Simulation summary

CH2CCHC(CH2)OH adsorbed on the NiSi (010) facet terminated by nickel and silicon (b axis shortest, c axis longest) / rev-vdW-DF2 / change in zero-point energy upon adsorption: 0.08 eV / sum of net atomic Bader charges over the adsorbate: -1.51 e / work-function difference between the surface with and without the adsorbate, one adsorbate per 1.16 nm²: -0.77 eV / highest-frequency harmonic mode of the adsorbate: 3630 cm⁻¹
CF3CHCHC(CF3)O on Al/Cu-terminated θ-CuAl2(101) / rev-vdW-DF2 (remark: the surface itself rearranges) / change in zero-point energy upon adsorption: 0.01 eV / sum of net atomic Bader charges over the adsorbate: -1.65 e / work-function difference between the surface with and without the adsorbate, one adsorbate per 1.88 nm²: 0.41 eV / highest-frequency harmonic mode of the adsorbate: 3095 cm⁻¹
O2 adsorbed on Al/Cu-terminated η2-CuAl(001) (axes b < c < a) / rev-vdW-DF2 (remark: some starts fell apart, so it may be short-lived) / change in zero-point energy upon adsorption: 0.04 eV / sum of net atomic Bader charges over the adsorbate: -1.62 e / work-function difference between the surface with and without the adsorbate, one adsorbate per 1.23 nm²: 0.64 eV / highest-frequency harmonic mode of the adsorbate: 804 cm⁻¹
F adatom on Co/Si-terminated CoSi2(110) / rev-vdW-DF2 / change in zero-point energy upon adsorption: 0.05 eV / sum of net atomic Bader charges over the adsorbate: -0.87 e / work-function difference between the surface with and without the adsorbate, one adsorbate per 1.21 nm²: 0.15 eV / highest-frequency harmonic mode of the adsorbate: 572 cm⁻¹
CH3CHCH2 adsorbed on Al-terminated NiAl(100) / rev-vdW-DF2 / change in zero-point energy upon adsorption: 0.01 eV / sum of net atomic Bader charges over the adsorbate: -1.36 e / work-function difference between the surface with and without the adsorbate, one adsorbate per 1.0 nm²: 0.05 eV / highest-frequency harmonic mode of the adsorbate: 2965 cm⁻¹
cyclo[C(CH2CH3)CH2CH2CH2CH] adsorbed on Al-terminated Ni2Al3(10-11) / rev-vdW-DF2 / change in zero-point energy upon adsorption: -0.04 eV / sum of net atomic Bader charges over the adsorbate: -1.42 e / work-function difference between the surface with and without the adsorbate, one adsorbate per 1.21 nm²: -0.03 eV / highest-frequency harmonic mode of the adsorbate: 3001 cm⁻¹